Formula  Symmetry  System  Theory  Remark  Result
cobalt impurity at the (20-21)[1-210] symmetric tilt boundary in hexagonal close-packed ruthenium  -  substituting for Ru 2.2 Å from the boundary plane, one solute atom per 0.72 nm²  r²SCAN  this method missed its lab check  ΔE_seg (bulk Ru substitutional reference, negative = exothermic segregation) -0.16 eV
InGaZnO4  #10  silicon–oxygen complex (Si_{Ga}–O_{i}), with its cations ordered, in its lowest form at each charge  HSE06  not checked against measurements  E_f(strained) − E_f(unstrained) for q = +1 at E_F = E_VBM, hydrostatic ΔV/V_0 = -1.5% 92 meV; E_f(strained) − E_f(unstrained) for q = +1 at E_F = E_VBM, hydrostatic ΔV/V_0 = +1.5% -85 meV; ΔE_form (-2% biaxial strain, (001) plane, q = +1, E_F at VBM) -162 meV; ΔE_form (+2% biaxial strain, (001) plane, q = +1, E_F at VBM) 120 meV; change in defect formation energy at -1% strain under uniaxial stress along [100], charge state +1, Fermi level at the VBM 18 meV; change in defect formation energy at +1% strain under uniaxial stress along [100], charge state +1, Fermi level at the VBM -20 meV
LaRh3Si2  #191  r2SCAN structure  LAK + Boltzmann transport with a constant mean free path  not checked against measurements  transverse orbital magnetoresistance Δρ/ρ at Bλ = 100 T nm (averaged over three axes) 1.3 %; transverse orbital magnetoresistance Δρ/ρ at Bλ = 1000 T nm (averaged over three axes) 25 %; ordinary (orbital) longitudinal magnetoresistance averaged over three axes at a field–mean-free-path product of 100 T nm 0.62 %; ordinary (orbital) longitudinal magnetoresistance averaged over three axes at a field–mean-free-path product of 1000 T nm 12 %
HfSiO4  #141  oxygen–silicon divacancy (V_{O}–V_{Si}), in its lowest form at each charge  HSE06  the supercell may bias an open shell's anisotropy; not checked against measurements  E_f(strained) − E_f(unstrained) for q = -3 at E_F = E_VBM, hydrostatic ΔV/V_0 = -1.5% 163 meV; E_f(strained) − E_f(unstrained) for q = -3 at E_F = E_VBM, hydrostatic ΔV/V_0 = +1.5% -204 meV; ΔE_form (-2% biaxial strain, (001) plane, q = -3, E_F at VBM) 105 meV; ΔE_form (+2% biaxial strain, (001) plane, q = -3, E_F at VBM) -293 meV; ΔE_form (-1% strain, uniaxial stress ∥ [100], q = -3, E_F at VBM, most stable orientation) 30 meV; ΔE_form (+1% strain, uniaxial stress ∥ [100], q = -3, E_F at VBM, most stable orientation) -63 meV
pristine tungsten (110) substrate  -  surface W atom (bonded to 10 W, and to C and Co of the adsorbate; level with the adsorbate-free surface's top heavy atom) beside reacted CoCp(CO)2 (split into C6H5CoO (on W) and CO (on W)), coverage 0.88 per nm²  PBEsol ΔSCF on r²SCAN+rVV10 geometries  its lab check passed, but had no case like this; other products may be lower  W 4f7/2 binding energy (referenced to the Fermi level, calibrated to one measured line) 31.31 eV; ΔE_B(W 4f7/2) relative to the substrate line -0.08 eV
gaseous In(PH3)⁻  -  triplet, anion of: (phosphine)indium  ωB97X-D3(BJ)  -  interatomic distance d(In-P) 2.803 Å
thermal ALD of Rh on Rh(211) using CpRh(C2H4)2 followed by H2  -  doses: 10 Pa for 2 s then 100 Pa for 10 s, with 5 s purges  a mean-field microkinetic model on RPBE//rev-vdW-DF2 (worse than guessing on published processes)  this model missed its lab check; every site acts as a step edge in the model; the precursor already loosens a ligand as it lands; the model has no sink for the precursor's carbon, so any that stays limits growth; no sign that the precursor is stable; the window has gaps  atomic layer deposition window, upper temperature (scanned 50–400 °C) 400 °C
ZnCl2 on the (111) surface of copper  -  -  rev-vdW-DF2  some starts fell apart, so it may be short-lived  ΔE_ZPE upon adsorption 0 eV; q_ads (Bader) -0.41 e; ΔΦ (after minus before adsorption) at one adsorbate per 0.9 nm² 0.31 eV; highest harmonic wavenumber of the adsorbate 265 1/cm
clean monoclinic HfO2(-111) surface  -  surface Hf atom (bonded to 6 O, and to C of the adsorbate; 0.8 Å below the adsorbate-free surface's top heavy atom) beside intact adsorbed AlEt3, coverage 0.76 per nm²  HSE06 ΔSCF on r²SCAN+rVV10 geometries  its lab check passed, but had no case like this; its calibration, in a metal, may not carry over; less sure for a transition metal in a compound  Hf 4f7/2 binding energy (referenced to the vacuum level of the adsorbate-free surface, calibrated to one measured line) 21.60 eV
dissociation of adsorbed CH2NH2 into CH2NH* and H* on Si-terminated NbSi2(10-12)  -  -  optB88-vdW//rev-vdW-DF2  not checked against measurements  reaction energy E_rxn, non-interacting separate adsorbates -0.05 eV
reaction Ir(cod)(Cp)* → Ir(cod)* + (Cp)* on Ir(211)  -  cod: 1,5-cyclooctadiene  optB88-vdW//rev-vdW-DF2  this method puts whole depositions too far uphill  reaction energy E_rxn, non-interacting separate adsorbates -3.51 eV
amorphous In-Ga oxide (In:Ga = 1:5)  -  O atom (bonded to 2 In and 2 Ga; 3.20 Å from the defect) at interstitial H (charge -1; as H on metal; nearest metals Ga at 1.7 Å, In at 2.0 Å, Ga at 3.1 Å, Ga at 3.2 Å and Ga at 3.2 Å)  HSE06 on r²SCAN geometries  such values missed their lab check; a learned potential made the glass; usually not the lowest form at this charge; includes a lasting rearrangement of the glass  ¹⁷O NMR quadrupolar coupling parameter C_Q -4.29 MHz
HfZrO4  #7  interstitial hydrogen diffusion, an ordered alloy, path: the lowest for long-range travel within one plane, charge +1  PBEsol  not checked against measurements  E_m 0.81 eV
(101) surface of α-cristobalite SiO2 with a single-silanol density of 4.9 nm⁻²  -  O atom (in C2H8AlHfO3; bonded to H and Hf; accepting an H bond from O) of the adsorbed product of the step Hf-O-H* + AlMe3 → Hf-O-AlMe2* + CH4 (earlier: HfCl4 binds at O-H and loses Cl as HCl, then H2O replaces the grafted group's Cl with OH, releasing HCl (three times)), coverage 0.61 per nm²  HSE06 ΔSCF on r²SCAN+rVV10 geometries  its lab check passed, but had no case like this; the product may have lower forms  O 1s binding energy (referenced to the vacuum level of the adsorbate-free surface, calibrated to one measured line) 537.92 eV; ΔE_B(O 1s) relative to the substrate line -0.03 eV
4-atom molybdenum nucleus on the clean TaC(100) surface  -  lowest flat-lying form  r²SCAN+rVV10  -  d_min(Mo-Mo) in the cluster 2.47 Å; shortest bond length to surface C 2.02 Å; Σq_Bader over the cluster atoms 0.57 e; net Hirshfeld spin moment of the cluster 0.8 Bohr magnetons; cluster/support interaction energy with the isolated cluster kept at its adsorbed geometry (positive for attraction) 11.85 eV
a 3-atom Pd cluster on TiN(111), with a full layer of NH in the places of the next N  -  unreacted with the surface  RPBE  the same calculation in r2SCAN+rVV10 missed its lab check; a lower flat form between the capping groups may have been missed; an idealized termination  energy of the heaped or upright form less the flat-lying form 0.08 eV
[VO2(C4H6O6)(H2O)3]⁺ dissolved in water  -  distorted octahedral, singlet, ligand bound by 1 carboxyl O, protonated at alcohol O ×2 and carboxyl O ×2; ligand, in any protonation state: L-tartrate  B3LYP-D4/C-PCM with no outer waters  -  bond distance between the vanadium centre and the carboxyl O donor atom 2.311 Å; shortest bond length from V to oxo 1.600 Å; longest bond length from V to oxo 1.605 Å; r_min(V–O_water) 2.029 Å; max. vanadium–water bond length r(V–O_w) 2.235 Å
cubic diamond (C)  -  zinc interstitial, charge -1, 1 unpaired electron, no free-carrier scattering, 1e20 defects/cm³  r²SCAN + T-matrix and Boltzmann transport  this method missed its lab check on dopants that give free carriers; leaves out scattering by the defect's spin or reorientation  mean phonon-defect scattering rate τ⁻¹ at a frequency of 4 THz 2.7 ns⁻¹; mean phonon-defect scattering rate τ⁻¹ at a frequency of 6 THz 67 ns⁻¹; mean phonon-defect scattering rate τ⁻¹ at a frequency of 8 THz 600 ns⁻¹; mean phonon-defect scattering rate τ⁻¹ at a frequency of 12 THz 88 ns⁻¹; mean phonon-defect scattering rate τ⁻¹ at a frequency of 16 THz 170 ns⁻¹; mean phonon-defect scattering rate τ⁻¹ at a frequency of 24 THz 160 ns⁻¹
Al2(NiPr2)2H4(cr)  -  molecular crystal, space group C2/c, 2 formula units per primitive cell  rev-vdW-DF2  -  Al-N bond length (avg.) 1.979 Å; closest intermolecular H···H contact 2.27 Å; smallest intermolecular C–H separation 2.89 Å; closest intermolecular C···C contact 3.51 Å
Te-doped polar orthorhombic Hf0.5Zr0.5O2 (Pca2₁) with Te on 3.12% of cation sites  -  stress-free, one quasi-random Zr16Hf15TeO64 cell, single domain, axis 1 the long one and 3 along the polarization as counted from fluorite  r²SCAN  not checked against measurements  elastic stiffness C44 91 GPa; elastic stiffness C55 88 GPa; elastic stiffness C66 124 GPa
ClCO → CCl + O (gas phase)  -  -  PBE0-D3(BJ)//ωB97X-D3(BJ)  not checked against measurements  bond dissociation energy at 0 K 7.29 eV
Ca/Mo-codoped HfO2 in the antipolar Pbca phase, 6.25 cation% Ca and 6.25 cation% Mo  -  stress-free, one quasi-random Hf28Ca2Mo2O64 cell  LDA  not checked against measurements  minimum pseudocubic lattice parameter 4.955 Å; middle pseudocubic lattice parameter 5.012 Å; long-axis lattice parameter of the pseudocubic cell 5.174 Å
Si(111):H (1 H per top Si) + 2.6 HF/nm²  -  recoil ejection of SiF3 from the surface, kick along the outward normal to the group SiF3 as a whole, which has 1 Si-Si bond to the surface and whose Si lies 0.65 Å below the highest atom, 1.15 nm² cell at 0 K  r²SCAN+rVV10 on r²SCAN geometries  the same calculation in r2SCAN missed its lab check on differences between elements' cohesive energies  energy cost of removing a neutral SiF3 group with both fragment and surface held rigid 3.43 eV
gas-phase fragmentation of the AsClBr2⁻ anion to AsBr2⁻ and atomic chlorine  -  -  ωB97M-V//ωB97X-D3(BJ)  not checked against measurements; a ground state's spin is unsure  0 K dissociation energy 3.16 eV